DFT results

We ran rev-vdW-DF2 on SiI2 adsorbed on Si-terminated TaSi2(10-12) (remark: some starts fell apart, so it may be short-lived) and found that its change in zero-point energy upon adsorption is 0.03 eV, its Bader net charge Q_ads is -0.34 e, its ΔΦ upon adsorption (1 adsorbate per 1.53 nm²) is -0.11 eV and its largest harmonic frequency of the adsorbed species is 407 cm-1.
We ran r2SCAN+rVV10 on the reaction NH3(g) → NH2* + H* (dissociative adsorption) at two bonded surface atoms (bare Si and bare Si) on hydrogen-passivated silicon (110) surface outside the reaction site (lateral cell area of 1.25 nm²) and found that its ΔZPE‡ (transition state minus adsorbed state) is -0.20 eV, its difference in zero-point energy between the transition state and the separated reactants is -0.05 eV, its zero-point vibrational energy (ZPVE) correction to the adsorption energy of the reactant before it reacts is 0.15 eV and its zero-point vibrational contribution to the energy of reaction, with the separated reactants as the zero of energy and the product as the final state is -0.01 eV.
When an O atom (bonded to 2 In and 1 Ga; 3.16 Å from the defect) at an O vacancy holding one H (charge +1; as H on metal; the missing O was bonded to 2 In and 1 Ga; nearest metals In at 2.0 Å, In at 2.2 Å, Ga at 2.9 Å, Ga at 3.1 Å and Zn at 3.2 Å) in low-density a-InGaZnO4 (ρ = 5.53 g/cm³) is calculated with DFT-r2SCAN (remark: not checked against measurements; a learned potential made the glass; without the cell's charged background, about 0.2 eV higher per unit of positive charge; with the core hole its sign may differ), the initial-state O 1s core-level binding energy shift relative to the O average in the defect-free film is -0.18 eV and the change in the atom's initial-state O 1s binding energy on introducing the defect is 0.20 eV.
When the reaction N-H* + Ru(PhEt)(Et-chd) → N-Ru(PhEt)(Et-chd·H)* (Ru(PhEt)(Et-chd) = (1-ethyl-1,4-cyclohexadiene)(ethylbenzene)ruthenium) on AlN(0001) with 3/4 ML NH2 and 1/4 ML NH3 on the top-layer Al atoms (slab cell with a surface area of 1.00 nm²) is calculated with HSE06-D3(BJ)//r2SCAN+rVV10 (remark: r2SCAN+rVV10 missed its lab check on barriers; a lower path may exist; the polar slab has an unscreened field), the apparent barrier (transition state vs. separated reactants) is 1.86 eV.
We ran r2SCAN + transition-state theory with a kT/h prefactor on a dangling bond of Si3≡Si• type near the Si(001)/HfO2 interface (0.6 Å into the Si from interface 1, the upper (001) face of Si against HfO2, total charge +1, reaction: Si-H + H in a bond of the channel → bare Si + H2) (remark: one path at one site in one model; the same calculation in HSE06 missed its lab check) and found that its log10(k_f/s⁻¹) with zero-point energy correction at 125 °C is -15.6, its log10(k_f/s⁻¹) with zero-point energy correction at 400 °C is -3.7, its decadic logarithm of the ZPVE-corrected rate constant of the reverse reaction in s⁻¹ at 125 °C is -8.0 and its decadic logarithm of the ZPVE-corrected rate constant of the reverse reaction in s⁻¹ at 400 °C is 0.7.
We ran ωB97M-V//ωB97X-D3(BJ) on the gas-phase dissociative electron attachment e⁻ + SiCl2(NHMe2) → SiCl(NHMe2)⁻ (as loosely held pieces) + Cl (remark: not checked against measurements) and found that its thermodynamic threshold energy at 0 K is 4.25 eV.
When the gas-phase reaction TiI3 → TiI2 + I is calculated with a collision-limit estimate on ωB97M-V//PBE0-D3(BJ) with Lindemann falloff (remark: not checked against measurements; unsure, as CCSD(T) disagrees), the log10(k_max / s⁻¹) at 300 °C in 100 Pa N2, with k_max an upper bound on the rate constant is -9.6.
We ran r2SCAN+rVV10 on N2O adsorbate on OH/NH-terminated β-Si3N4(0001) (6.0 OH nm⁻², 6.0 NH nm⁻²) (non-dissociative adsorption, θ = 0.67 nm⁻²) (remark: the surface is metastable, as it has a lower form) and found that its minimum nonbonded O(ads)···H(surf) distance is 2.42 angstrom, its maximum adsorption-induced N–O bond length change is 0.004 angstrom and its largest adsorption-induced change in N-N bond length is -0.003 angstrom.
When Li vacancy in LiAl (space group Fd-3m) is calculated with RPBE + transition-state theory with r2SCAN vibrations (remark: the same calculation in r2SCAN missed its lab check on diffusion in compounds; the barrier is too low for transition-state theory), the log10 of the defect diffusion coefficient in cm²/s at 300 °C is -3.4.
When an interstitial O atom in wurtzite CdS (space group No. 186) is calculated with r2SCAN+rVV10, the nearest-neighbor O-Cd distance (charge state -2) is 2.22 angstrom.
When W on Os's site in Os (space group P63/mmc) is calculated with RPBE on r2SCAN geometries (remark: not checked against measurements), the heat of solution of W from bulk tungsten is -0.32 eV.
When the homogeneous gas reaction in which IrCl3 oxidatively adds SiH4 to afford IrH(SiH3)Cl3 is calculated with ωB97X-D3(BJ), the Hirshfeld charge q_Ir in reactant 1 is 0.28 e, the length of the reacting Si–H bond in the second reactant is 1.48 angstrom, the MBO(Si–H) for the reacting bond in the second reactant is 0.96 and the q(Si) (Hirshfeld, second reactant) is 0.29 e.
We ran DFT-r2SCAN on interstitial Ta in cubic Y2O3 (space group Ia-3) and found that its Q_Bader(Ta), q = -1 is 0.50 e.
When layered hexagonal (held flat) AlN with Lu on 8.33% of the cation sites (clamped to the wurtzite phase's (0001) plane at 0% biaxial strain, one quasi-random Al44Lu4N48 cell) is calculated with DFT-r2SCAN (remark: not checked against measurements), the a lattice parameter is 3.160 angstrom and the c-axis length is 4.494 angstrom.
We ran PW6B95-D3(BJ)//ωB97X-D3(BJ) on the reactant complex of the gas-phase reaction Al(CH3CH(CH3)O)(CH3)2 + cyclo[CH2SiH2CH2SiH2] → Al(CH2SiH2CH2SiH2OCH(CH3)2)(CH3)2 (singlet; second reactant: a molecular model of a carbosilane ring of two Si; surface modeled: a low-k organosilicate) (remark: not checked against measurements) and found that its H_rel (298 K, separated reactants as zero) is -34.3 kJ/mol.
We ran rev-vdW-DF2 on an ordered monolayer of the thiol C11H22S (R-SH → RS* + ½ H2, R = undec-10-enyl) on bare Cu(111) (4.55 molecules per nm², 1 per cell) (remark: not checked against measurements; without the metal adatoms that real thiolates bind) and found that its per-molecule reaction energy ΔE_r (from the uncoated surface and gaseous reactant, ΔE_r < 0 favorable) is -1.93 eV and its reaction energy per unit area relative to the uncoated surface and gas-phase molecules (negative = favorable) is -8.8 eV/nm².